Computed values

SC16 aluminum arsenide by HSE06 hybrid DFT => calculated E_g 1.02 eV [experiment: AlAs (F-43m): band gap 2.16 eV (approximate)]
2H-tungsten diselenide by HSE06 hybrid DFT => calculated E_g 1.43 eV [experiment: band gap 1.2 eV (n-type)]